Simulation summary

compound & case & functional & remark & result \\
\hline
gas-phase Pt(acac)2 + Cl -> Pt(CH$_3$C(O)CHC(CH$_2$)O)(acac) + HCl & acac: acetylacetonate & PBE0-D3(BJ)//ωB97X-D3(BJ) & the same calculation in ωB97M-V missed its lab check on transition metals' reaction enthalpies & Δ$_r$H(298 K) -44.7 kJ mol⁻¹ \\
the gas-phase oxidative addition PtCl2(CO)2 + H2S → PtH(SH)Cl2(CO)2 & - & ωB97M-V//ωB97X-D3(BJ) & this method missed its lab check on transition metals' reaction enthalpies & Δ$_r$H(298 K) 98.3 kJ mol⁻¹; molar Gibbs energy change on reaction at 100 °C and a pressure of 1 bar 149.6 kJ mol⁻¹; molar Gibbs energy change on reaction at 200 °C and a pressure of 1 bar 163.6 kJ mol⁻¹; molar Gibbs energy change on reaction at 300 °C and a pressure of 1 bar 177.5 kJ mol⁻¹; molar Gibbs energy change on reaction at 400 °C and a pressure of 1 bar 191.2 kJ mol⁻¹ \\
metathesis reaction TaBr$_5$ + GeH$_4$ → TaHBr$_4$ + GeH$_3$Br in the gas phase & - & CCSD(T)//ωB97X-D3(BJ) & not checked against measurements & Δ$_r$H(298 K) 43.8 kJ mol⁻¹ \\
the gas-phase ligand exchange TiH2F2 + SiH4 → TiH3F + SiH3F & - & CCSD(T)//ωB97X-D3(BJ) & not checked against measurements & Δ$_r$H(298 K) 109.5 kJ mol⁻¹ \\